Computed values

* Ni3Co2 intermetallic (No. 65), constrained to the Rh3Co2 lattice: BEEF-vdW net magnetic moment μ 1.14 Bohr magnetons per atom
* Mn3Ge (manganese germanide) (No. 221), +3% axial strain along [001] at fixed cross-section: TM net magnetic moment μ 1.40 Bohr magnetons per atom; vs observed: unstrained Mn3Ge (D0_22, I4/mmm): saturation moment per atom = 0.23 μB (298 K, composition Mn3.4Ge)
* Mn3Pt2Fe3 intermetallic (No. 166): HSE06 (remark: not the ground state) net magnetic moment μ 2.93 Bohr magnetons per atom
* WMn2Zn intermetallic (No. 123): WC net magnetic moment μ 0.43 Bohr magnetons per atom
* Fe3B (iron boride) (No. 62), -1% equibiaxial strain in (010): HISS net magnetic moment μ 1.91 Bohr magnetons per atom
* CsRb2MnO4 (cesium rubidium manganese oxide) (No. 121), at 0.5 gigapascals: PBEsol net magnetic moment μ 0.25 Bohr magnetons per atom
* MnFePtNi intermetallic (No. 99), at 6 gigapascals: PBEsol (remark: not the ground state) net magnetic moment μ 1.87 Bohr magnetons per atom
* MnAu3 intermetallic (No. 139): PBEsol (remark: not the ground state) net magnetic moment μ 1.08 Bohr magnetons per atom
* Sc4ZrTaCo6 intermetallic (No. 139): r²SCAN net magnetic moment μ 0.29 Bohr magnetons per atom
* Ba2PtCoSb2 (barium platinum cobalt antimonide) (No. 187): HSE06 net magnetic moment μ 0.37 Bohr magnetons per atom
* FeCo4Ni intermetallic (No. 191), constrained to the FeCo4Pt lattice: r²SCAN net magnetic moment μ 1.84 Bohr magnetons per atom
* Fe2GaC (P-6m2), -1% biaxial strain in the (10-10) plane: r²SCAN net magnetic moment μ 0.00 Bohr magnetons per atom
* Fe3Co3Mn2 intermetallic (No. 69): PBEsol (remark: doubtful) net magnetic moment μ 0.14 Bohr magnetons per atom
* Ru5Ir2Si2Ge2 (No. 156): r²SCAN net magnetic moment μ 0.18 Bohr magnetons per atom
* CoPt (P-3m1), +1% biaxial strain in the (0001) plane: PBEsol net magnetic moment μ 1.06 Bohr magnetons per atom; vs observed: unstrained CoPt (tetragonal, P4/mmm): saturation moment per atom = 1.18 μB
* TiMn2Se6 (titanium manganese selenide) (No. 164): rMS-RPBEl net magnetic moment μ 0.67 Bohr magnetons per atom